DFT results

Calculations on the TiPtSi (001) surface [Pnma] (film thickness 3.7 Å) with PBE yield a γ_surf of 2.04 J/m^2.

With PBE, we obtain for SrCa3Si8 [C222] (remark: doubtful: it includes the strain energy of another functional's geometry) an energy relative to the composition-weighted average of SrSi2 and CaSi2 in their I41/amd forms of 4.137 meV atom⁻¹.

With vdW-DF-cx, we obtain for GeSb2Se4 [R3m] a calculated E_gap of 0.20 eV.

Calculations on the Si3Ge2Sn (100) surface [Imm2] (H-terminated 8.1 Å slab) with PBE yield a calculated E_g^dir of 0.892 eV.